r2SCAN+rVV10 with HSE06 band edges predicts that cubic PbSe(100)/rhombohedral AlF3(01-12) (remark: this method missed its lab check) has a barrier height for electrons going from the substrate to the film of -1.59 eV. r2SCAN+U predicts that Fe2(SO4)3 (space group R-3) (at 300 K) has a frequency ω at which the normalized cumulative κ_L of 100 nm grains reaches 90% of 243 1/cm.